[r2SCAN] monoclinic TiVO3 (titanium vanadium oxide) (space group P2_1/m), (1 0 0)-oriented surface, 9.1 Å film: mean distance to the nearest neighbour = 1.926 Å, distance between the film's outermost nuclei = 9.855 Å, shortest distance between two atoms = 1.768 Å